crystal	case	method	remark	result
amorphous HfO2 surface at a coverage of 6.7 OH per nm²	surface Hf atom (bonded to 6 O, and to N of the adsorbate; 1.4 Å below the adsorbate-free surface's top heavy atom) beside intact adsorbed HfCp(NMe2)3, adsorbed at a surface density of 0.84 × 10¹⁴ per cm²	r2SCAN on r2SCAN+rVV10 geometries	one small patch, and a learned potential made the glass; at best metastable, as a reacted form is lower; a bond of the surface opens	ground-state QTAIM charge of Hf 2.65 e; atoms-in-molecules (AIM) charge on Hf with the core vacancy present and its charge counted 2.77 e
amorphous SiO2 surface at a coverage of 4.1 OH per nm²	Hf atom (in ClHHfO; bonded to O and Cl, and to 3 O of the surface) of the adsorbed product of the step (O)2HfCl2* + H2O → (O)2HfCl(OH)* + HCl (earlier: HfCl4 binds at O-H and loses Cl as HCl, then the grafted group loses Cl as HCl to another O-H), adsorbed at a surface density of 0.69 × 10¹⁴ per cm²	r2SCAN on r2SCAN+rVV10 geometries	one small patch, and a learned potential made the glass; the surface is metastable, as it has a lower form; the product may have lower forms	ground-state QTAIM charge of Hf 2.59 e; atoms-in-molecules (AIM) charge on Hf with the core vacancy present and its charge counted 2.74 e; extra electrons in the adsorbate's Bader volumes with the core hole relative to the ground state (overestimate of charge transfer) 0.48